First-principles data

formula; space group; system; functional; remark; result
gas-phase formation of Si(CH3)2(OCH3)2 and CH4 from Si(CH3)3(OCH3) and CH3OH by protonolysis; -; -; transition-state theory with Eckart tunneling on r²SCAN-D4//ωB97X-D3(BJ); the same calculation in ωB97M-V missed its lab check on rates; "log₁₀[k∞(100 °C)/(cm³ molec⁻¹ s⁻¹)] -36.5; log₁₀[k∞(200 °C)/(cm³ molec⁻¹ s⁻¹)] -32.0; log₁₀[k∞(300 °C)/(cm³ molec⁻¹ s⁻¹)] -29.0; log₁₀[k∞(400 °C)/(cm³ molec⁻¹ s⁻¹)] -26.8"
atomic Si adlayer on Rh(100); -; 1.16 nm² cell; RPBE//rev-vdW-DF2; at best metastable in rev-vdW-DF2; mean formation energy per adsorbate at 16.3 per nm², against SiH4(g) and H2(g) -0.85 eV
gas-phase abstraction Si(CH3)3(N(CH3)2) + F → Si(CH2)(CH3)2(N(CH3)2) + HF; -; -; ωB97X-D3(BJ); -; "ΔS of reaction at 1 bar and 298 K 22.7 J/(mol K); ZPE correction to ΔH_rxn -11.3 kJ mol⁻¹"
zinc-blende GaAs; F-43m; As on Ga's site next to interstitial H, charge 0, spin 1/2, about C3v symmetry, nucleus: As with 3 Ga at 2.45 to 2.46 Å and 1 As at 2.52 Å, with the most spin, mean of 3 alike; HSE06; this charge is never the stable one; "quadrupole coupling constant e²qQ/h of ⁷⁵As 101 MHz; EFG asymmetry parameter η 0.04; net unpaired spin inside the atomic Voronoi polyhedron 0.187 electrons; s-orbital spin population in the atom's PAW sphere 0.007 electrons; l = 1 component of the spin population in the atom's PAW sphere 0.096 electrons"